Calculations on Mg<sub>5</sub>HgSTeSe<sub>4</sub> (space group Cm) with DFT (PBEsol) yield a harmonic mean of the directional hole effective masses of 0.406 m₀ and an energy of mixing ΔE<sub>mix</sub> (reference states: Mg<sub>5</sub>HgSTe<sub>5</sub> and Mg<sub>5</sub>HgSSe<sub>5</sub>, both in space group Cm) of 21.76 meV atom⁻¹.
With DFT (LDA), we obtain for Ga<sub>5</sub>AlSbAs<sub>5</sub> (space group P2) (remark: doubtful: the gap is so narrow that the bands may be inverted) a harmonic mean of the directional hole effective masses of 0.064 m₀.
With DFT (PBE), we obtain for TiSiO4 (space group Cmmm) a harmonic mean of the directional hole effective masses of 1.768 m₀.
With rev-vdW-DF2, we obtain for a nanosheet of rhombohedral BN (3L) a harmonic mean of the directional hole effective masses of 1.073 m₀.